Simulation summary

Calculations on aqueous-phase, H2PO4⁻-mediated Si–N hydrolysis of the SiN_x cluster model Si(NH2)2(OH)-NHSiH3 (associative pathway, 3 additional explicit waters, etchant concentration 1 mol/L) with ωB97M-V/SMD//B3LYP-D4 (remark: this method missed its lab check) yield a Gibbs energy of the seventh transition state relative to the separated reactants (H transfer, 25 °C) of -1.9 kJ/mol, a G(Int7, adduct) − G(separated reactants) at 25 °C of -15.9 kJ/mol, a Gibbs energy of the eighth transition state relative to the separated reactants (Si-N breaks, 25 °C) of -4.3 kJ/mol and a relative free energy of the product complex (PC) at 25 °C, with the sum of the isolated reactants set to zero of -57.2 kJ/mol.